Computed values

r²SCAN+rVV10 gives C₃₁H₃₂BrN₃O₃ [P1, #1] an E(VB) − E(VB−1) of 0.04 eV.
r²SCAN+rVV10 gives C₁₅H₉BrN₂O₃S [P1̄, #2] an E(VB) − E(VB−1) of 0.19 eV.
r²SCAN+rVV10 predicts that CsHoIn2Br6 [R3] has an E(VB) − E(VB−1) of 0.55 eV.
DFT (r2SCAN) predicts that ZnSn(BO3)2 [R-3] has an E(VB) − E(VB−1) of 0.23 eV.
DFT (r2SCAN) predicts that Sr₂VO₃(PO₄) [Cm, #8] has an E(VB) − E(VB−1) of 0.20 eV.
r²SCAN+rVV10 predicts that SrTe₂ [I4/mcm, #140] has an E(VB) − E(VB−1) of 1.16 eV.
DFT (r2SCAN) gives RbKPbO₃ [C2/c, #15] an E(VB) − E(VB−1) of 0.00 eV.
DFT (r2SCAN) gives Li₂Ba₆Pb₃(P₄O₁₃)₂(P₂O₇)₂ [P1̄, #2] an E(VB) − E(VB−1) of 0.16 eV.